Simulation summary

- BaCaHgAs₂ in Cmc2₁: HSEsol calculated E_g (direct) 0.749 eV
- TaWS₃Se in R3m: r2SCAN+D3(BJ) (remark: doubtful: it includes the strain energy of another functional's geometry) heat of formation -1.00 eV atom⁻¹
- Ag₇In in Fmmm: PBEsol elastic-constant Debye temperature T_D 221.2 K
- Y₂Si₂O₇ (YPS) in Fd3̄m, uniaxial strain ε = +0.5% along [110]: HSE06 calculated E_g (direct) 6.780 eV
- RuMoN₂ in R3̄m: MACE-MPA-0 (machine-learned potential) C11 221.7 GPa, C12 238.9 GPa, C13 193.8 GPa, C33 450.8 GPa, C44 58.11 GPa
- TaV₂ in Cmmm, uniaxial strain ∥ [100]: +1.6%, transverse dimensions constant: PBEsol DOS near E_F (about ±0.2 eV) 1.626 states/eV per atom, elastic strain energy 3.053 meV/atom, σ_uniaxial (tensile > 0) 4.086 GPa
- Sc₄CoAg₃ in P4/mmm, uniaxial strain ∥ [001]: +3.6%, transverse dimensions constant: PBEsol+DMFT max. long-lived d moment (PM state) 0.372 μB, max. instantaneous d moment 1.473 μB, quasiparticle mass enhancement factor m*/m_b 1.171
- Pd₂PtHg₂O₈ in C2/m: PBEsol calculated bandgap 0.81 eV
- Sc₄PdPt₂Ga in R3̄m, uniaxial strain ∥ [0001]: +1.5%, transverse dimensions constant: HISS calculated bandgap 0.00 eV
- GaAlSe₃ in Cmc2₁, uniaxial strain ε = +2% along [001]: r2SCAN+D3(BJ) first-shell Se bond distance (max.) 2.752 Å, ⟨ε_⊥⟩ -0.253 %
- C₂H₁₄F₄O₅SeZr in P1̄: rVV10 mean atomic volume 9.6 Å3/atom
- Cs₂ReF₆ (cesium hexafluororhenate(IV)) in P3̄m1, -0.75% (0001) biaxial strain: PBEsol mean atomic volume 18.5 Å3/atom